Computed values

According to r2SCAN+rVV10, an antipolar Pbca Hf0.5Zr0.5O2 (211) slab in vacuum (5 cation layers) (+3% equibiaxial strain, adsorbate-free, plane-by-plane Hf/Zr alternation, hkl relative to a 10.0 × 5.2 × 5.1 Å cell) (remark: not checked against measurements) has an energy of the corresponding bulk at the same strain with respect to unstrained monoclinic (P21/c) bulk of 92.8 meV per cation.